Relaxed structures from a DFT study of cyclo[C(CH2)CHCHCHCH] adsorbed on Si-terminated ZrSi2(021) (axes c < a < b)

They can include metastable forms and reference structures, such as a clean host or a free molecule. Learned potentials proposed many of the starting structures, and made any amorphous part.

A slab (C6H6Si36Zr18), relaxed in rev-vdW-DF2 with the first 30 atoms held:
66
Lattice="9.9472 0 0 -3.7619 9.2084 0 0 0 25" pbc="T T F"
Si 2.498 0.55 6
Si 4.559 3.619 6
Si 6.621 6.689 6
Si 7.399 1.712 6.352
Si -0.487 4.781 6.352
Si 1.575 7.851 6.352
Zr 9.669 0.187 7.045
Zr 1.783 3.256 7.045
Zr 3.845 6.326 7.045
Zr 4.782 1.242 7.301
Zr 6.844 4.311 7.301
Zr -1.041 7.381 7.301
Si -0.833 2.787 7.994
Si 1.229 5.856 7.994
Si 3.291 8.926 7.994
Si 2.007 0.879 8.345
Si 4.068 3.949 8.345
Si 6.13 7.018 8.345
Si 5.917 2.707 9.291
Si -1.969 5.777 9.291
Si 0.093 8.846 9.291
Si 8.756 0.8 9.642
Si 0.871 3.869 9.642
Si 2.932 6.939 9.642
Zr 3.141 2.345 10.335
Zr 5.202 5.414 10.335
Zr -2.683 8.484 10.335
Zr 6.14 0.33 10.591
Zr 8.202 3.4 10.591
Zr 0.316 6.469 10.591
Si 0.501 1.891 11.259
Si 2.564 4.953 11.304
Si 4.628 8.034 11.256
Si 5.441 3.031 11.631
Si -2.446 6.102 11.643
Si -0.408 9.168 11.637
Si 7.253 1.811 12.582
Si -0.624 4.885 12.597
Si 1.44 7.929 12.554
Si 2.216 2.87 13
Si 4.321 6.006 13.03
Si -3.527 9.112 13.001
Zr 4.582 1.346 13.569
Zr 6.661 4.439 13.629
Zr -1.222 7.525 13.638
Zr 3.741 8.634 13.804
Zr -0.389 2.478 13.858
Zr 1.695 5.559 13.909
Si 3.973 3.912 14.324
Si 6.046 7.143 14.384
Si 1.833 0.975 14.57
Si 7.014 1.951 14.919
Si -0.856 5.027 14.934
Si 1.199 8.144 14.864
C 5.172 7.5 16.117
H 4.475 8.376 16.154
C 3.849 4.002 16.346
H 6.018 4.673 16.331
C 4.96 4.955 16.386
C 4.448 6.245 16.486
C 2.647 4.8 16.602
H 3.934 2.977 16.718
C 3.029 6.133 16.694
H 1.664 4.38 16.811
H 5.983 7.789 16.806
H 2.374 6.965 16.933

A slab (C6H6Si36Zr18), relaxed in rev-vdW-DF2 with the first 30 atoms held:
66
Lattice="9.9472 0 0 -3.7619 9.2084 0 0 0 25" pbc="T T F"
Si 2.498 0.55 6
Si 4.559 3.619 6
Si 6.621 6.689 6
Si 7.399 1.712 6.352
Si -0.487 4.781 6.352
Si 1.575 7.851 6.352
Zr 9.669 0.187 7.045
Zr 1.783 3.256 7.045
Zr 3.845 6.326 7.045
Zr 4.782 1.242 7.301
Zr 6.844 4.311 7.301
Zr -1.041 7.381 7.301
Si -0.833 2.787 7.994
Si 1.229 5.856 7.994
Si 3.291 8.926 7.994
Si 2.007 0.879 8.345
Si 4.068 3.949 8.345
Si 6.13 7.018 8.345
Si 5.917 2.707 9.291
Si -1.969 5.777 9.291
Si 0.093 8.846 9.291
Si 8.756 0.8 9.642
Si 0.871 3.869 9.642
Si 2.932 6.939 9.642
Zr 3.141 2.345 10.335
Zr 5.202 5.414 10.335
Zr -2.683 8.484 10.335
Zr 6.14 0.33 10.591
Zr 8.202 3.4 10.591
Zr 0.316 6.469 10.591
Si 4.617 8.018 11.246
Si 0.509 1.903 11.251
Si 2.567 4.957 11.265
Si -2.449 6.092 11.643
Si -0.382 9.175 11.645
Si 5.409 3.047 11.669
Si 7.243 1.815 12.584
Si -0.629 4.868 12.588
Si 1.439 7.951 12.584
Si -3.581 9.065 12.904
Si 2.298 2.964 13.038
Si 4.314 5.974 13.027
Zr -1.203 7.493 13.617
Zr 4.59 1.373 13.664
Zr 6.647 4.438 13.658
Zr -0.379 2.46 13.807
Zr 3.76 8.633 13.811
Zr 1.691 5.549 13.861
Si 1.871 0.901 14.334
Si 6.057 7.113 14.362
Si 3.924 4.082 14.575
Si 7.042 1.955 14.926
Si -0.832 5.003 14.932
Si 1.236 8.086 14.929
C 5.627 8.027 16.049
C 0.88 1.076 16.066
H -0.006 1.757 16.11
H 4.705 8.665 16.056
C -3.136 8.859 16.435
H 5.438 7.243 16.798
C 2.071 1.471 16.858
H 2.49 2.476 16.858
C -2.096 8.464 17.264
C 2.535 0.362 17.526
H -1.98 7.46 17.675
H 3.436 0.319 18.135

A slab (C6H6Si36Zr18), relaxed in rev-vdW-DF2 with the first 30 atoms held:
66
Lattice="9.9472 0 0 -3.7619 9.2084 0 0 0 25" pbc="T T F"
Si 2.498 0.55 6
Si 4.559 3.619 6
Si 6.621 6.689 6
Si 7.399 1.712 6.352
Si -0.487 4.781 6.352
Si 1.575 7.851 6.352
Zr 9.669 0.187 7.045
Zr 1.783 3.256 7.045
Zr 3.845 6.326 7.045
Zr 4.782 1.242 7.301
Zr 6.844 4.311 7.301
Zr -1.041 7.381 7.301
Si -0.833 2.787 7.994
Si 1.229 5.856 7.994
Si 3.291 8.926 7.994
Si 2.007 0.879 8.345
Si 4.068 3.949 8.345
Si 6.13 7.018 8.345
Si 5.917 2.707 9.291
Si -1.969 5.777 9.291
Si 0.093 8.846 9.291
Si 8.756 0.8 9.642
Si 0.871 3.869 9.642
Si 2.932 6.939 9.642
Zr 3.141 2.345 10.335
Zr 5.202 5.414 10.335
Zr -2.683 8.484 10.335
Zr 6.14 0.33 10.591
Zr 8.202 3.4 10.591
Zr 0.316 6.469 10.591
Si 0.515 1.896 11.284
Si 2.568 4.955 11.282
Si 4.617 8.024 11.309
Si 5.407 3.045 11.643
Si -2.455 6.092 11.622
Si -0.378 9.181 11.624
Si 7.244 1.8 12.557
Si -0.634 4.87 12.567
Si 1.453 7.954 12.583
Si 4.307 5.988 13.05
Si -3.562 9.09 13.008
Si 2.281 2.945 13.068
Zr -1.193 7.492 13.535
Zr 4.586 1.384 13.613
Zr 6.626 4.448 13.597
Zr -0.412 2.499 13.803
Zr 1.669 5.548 13.863
Zr 3.731 8.639 13.948
Si 6.128 7.11 14.377
Si 1.91 0.88 14.455
Si 3.898 4.06 14.573
Si 6.993 2.02 14.858
Si -0.878 5.025 14.903
Si 1.155 8.101 14.91
C 6.071 7.625 16.283
C 1.539 0.497 16.367
H 4.028 6.615 16.482
C 4.591 7.548 16.464
C -3.541 9.054 16.552
H -1.38 9.075 16.694
H 6.677 6.88 16.821
C 4.12 8.807 16.793
C 9.002 0.504 16.866
H 1.589 1.449 16.92
H 8.932 1.565 17.111
H 3.09 9.046 17.052

A slab (C6H6Si36Zr18), relaxed in rev-vdW-DF2 with the first 30 atoms held:
66
Lattice="9.9472 0 0 -3.7619 9.2084 0 0 0 25" pbc="T T F"
Si 2.498 0.55 6
Si 4.559 3.619 6
Si 6.621 6.689 6
Si 7.399 1.712 6.352
Si -0.487 4.781 6.352
Si 1.575 7.851 6.352
Zr 9.669 0.187 7.045
Zr 1.783 3.256 7.045
Zr 3.845 6.326 7.045
Zr 4.782 1.242 7.301
Zr 6.844 4.311 7.301
Zr -1.041 7.381 7.301
Si -0.833 2.787 7.994
Si 1.229 5.856 7.994
Si 3.291 8.926 7.994
Si 2.007 0.879 8.345
Si 4.068 3.949 8.345
Si 6.13 7.018 8.345
Si 5.917 2.707 9.291
Si -1.969 5.777 9.291
Si 0.093 8.846 9.291
Si 8.756 0.8 9.642
Si 0.871 3.869 9.642
Si 2.932 6.939 9.642
Zr 3.141 2.345 10.335
Zr 5.202 5.414 10.335
Zr -2.683 8.484 10.335
Zr 6.14 0.33 10.591
Zr 8.202 3.4 10.591
Zr 0.316 6.469 10.591
Si 0.508 1.893 11.304
Si 2.563 4.96 11.259
Si 4.622 8.025 11.256
Si 5.43 3.049 11.637
Si -2.45 6.095 11.643
Si -0.386 9.163 11.631
Si 7.276 1.807 12.554
Si -0.634 4.869 12.597
Si 1.429 7.947 12.582
Si 2.306 3.002 13.001
Si 4.303 5.957 13.002
Si -3.563 9.075 13.031
Zr 4.612 1.387 13.569
Zr 6.643 4.423 13.637
Zr -1.227 7.502 13.629
Zr 3.731 8.618 13.804
Zr -0.381 2.466 13.909
Zr 1.683 5.561 13.858
Si 2.006 0.98 14.323
Si 5.986 7.046 14.383
Si 3.915 4.072 14.569
Si 6.987 1.948 14.864
Si -0.853 5.03 14.934
Si 1.21 8.116 14.919
C 5.337 7.708 16.125
H 4.261 8.013 16.169
C 1.877 1.062 16.345
H -1.672 8.01 16.331
C -2.339 8.879 16.386
C 6.22 8.858 16.489
C 0.68 1.867 16.602
C -0.405 1.003 16.697
H 2.857 1.376 16.715
H 0.692 2.935 16.812
H 5.39 6.844 16.808
H 8.522 1.289 16.935

A slab (C6H6Si36Zr18), relaxed in rev-vdW-DF2 with the first 30 atoms held:
66
Lattice="9.9472 0 0 -3.7619 9.2084 0 0 0 25" pbc="T T F"
Si 2.498 0.55 6
Si 4.559 3.619 6
Si 6.621 6.689 6
Si 7.399 1.712 6.352
Si -0.487 4.781 6.352
Si 1.575 7.851 6.352
Zr 9.669 0.187 7.045
Zr 1.783 3.256 7.045
Zr 3.845 6.326 7.045
Zr 4.782 1.242 7.301
Zr 6.844 4.311 7.301
Zr -1.041 7.381 7.301
Si -0.833 2.787 7.994
Si 1.229 5.856 7.994
Si 3.291 8.926 7.994
Si 2.007 0.879 8.345
Si 4.068 3.949 8.345
Si 6.13 7.018 8.345
Si 5.917 2.707 9.291
Si -1.969 5.777 9.291
Si 0.093 8.846 9.291
Si 8.756 0.8 9.642
Si 0.871 3.869 9.642
Si 2.932 6.939 9.642
Zr 3.141 2.345 10.335
Zr 5.202 5.414 10.335
Zr -2.683 8.484 10.335
Zr 6.14 0.33 10.591
Zr 8.202 3.4 10.591
Zr 0.316 6.469 10.591
Si 0.5 1.887 11.277
Si 2.576 4.964 11.273
Si 4.628 8.019 11.271
Si 5.412 3.038 11.641
Si -0.383 9.177 11.625
Si -2.474 6.108 11.675
Si 7.245 1.812 12.57
Si -0.608 4.87 12.59
Si 1.42 7.951 12.6
Si 2.273 2.944 12.991
Si 4.333 6.006 13.003
Si -3.587 9.077 13.022
Zr 4.588 1.383 13.607
Zr 6.585 4.426 13.622
Zr -1.255 7.566 13.598
Zr -0.413 2.522 13.839
Zr 1.68 5.53 13.846
Zr 3.728 8.628 13.857
Si 1.898 0.965 14.385
Si 3.949 4.07 14.48
Si 5.938 7.14 14.566
Si 7.012 1.938 14.902
Si 1.184 8.086 14.938
Si -1.176 5.233 14.964
H 1.743 4.276 15.789
C 0.691 3.959 16.011
C 1.305 1.414 16.194
C 0.433 2.617 16.4
H 0.796 0.516 16.581
C -0.295 4.834 16.709
H 2.24 1.536 16.771
H 0.03 5.803 17.103
C -0.709 2.64 17.277
C -1.116 3.934 17.501
H 8.791 1.742 17.701
H 7.983 4.247 18.108
